First-principles data

DFT (PBEsol) predicts that tetragonal CuLu2S4 (space group I4/mmm, #139) has an energy of formation of -1.24 eV per atom.
PET-OMat-S (machine-learned potential) gives trigonal SnInAu2Co (space group P3m1, #156) an energy of formation of 0.11 eV per atom.